DFT results

Within r2SCAN, a v_Ga (q = 0) center in rhombohedral Sc4Ru2NiGa (R-3m, rhombohedral) (32-atom supercell) is found to have a greatest distance moved by any host atom of 0.095 angstrom.

Within r2SCAN, a neutral Cs interstitial in Cs2SrPb2Se4 (C2/m) (27-atom cell) is found to have a greatest distance moved by any host atom of 0.744 angstrom.

Within r2SCAN, a v_Bi (q = 0) center in cubic ZrBi (P213, cubic) (32-atom supercell) is found to have a greatest distance moved by any host atom of 0.158 angstrom.

Within r2SCAN, a H_i (q = 0) center in monoclinic Y5S6 (C2/m, monoclinic) (33-atom supercell) is found to have a greatest distance moved by any host atom of 0.191 angstrom.